DFT results

* ZrMoP2 (Imm2): PET-OMat-S (machine-learned potential) formation enthalpy -0.92 eV per atom
* orthorhombic MgSrO$_2$ (No. 62): RPBE calculated energy band gap 3.64 eV